Computed values

We ran transition-state theory on RPBE on Ta/Al(111) (single adatom, 3% biaxial tensile strain) (remark: not checked against measurements; the prefactor is assumed, and may be tenfold off; only a scale, as the barrier is under 3 kT) and found that its rate per path of exchange with a surface atom (250 °C) is 1.2e+12 s⁻¹ and its rate per path of exchange with a surface atom (400 °C) is 2.5e+12 s⁻¹. When a single Ti adatom on Pd(100) is calculated with transition-state theory on PBEsol (remark: the same calculation in r2SCAN+rVV10 missed its lab check on barriers; the adatom is metastable, as it's lower once it enters or rearranges the surface; the prefactor is assumed, and may be tenfold off), the rate per path of exchange with a surface atom (25 °C) is 40000 s⁻¹, the rate per path of exchange with a surface atom (100 °C) is 1.6e+06 s⁻¹, the rate per path of exchange with a surface atom (250 °C) is 1.1e+08 s⁻¹ and the rate per path of exchange with a surface atom (400 °C) is 1.1e+09 s⁻¹.